Calculated properties

With GGA-PBEsol, we obtain for a cluster of 2 Rh atoms on TiN(111) where the next N layer is replaced in full by O (lowest form found, unreacted with the surface) (remark: the same calculation in r2SCAN+rVV10 missed its lab check; rests on an intact structure that is metastable against reacting with the surface; an idealized termination) a binding energy per atom relative to isolated adatoms (positive = bound) of 0.00 eV, a binding energy of one atom to the rest of the adsorbed cluster, relative to an isolated adatom (positive if bound) of 0.00 eV, an energy per atom above the bulk-metal reference of 3.39 eV and an E_bind per atom, free-atom reference (positive = stable) of 3.29 eV.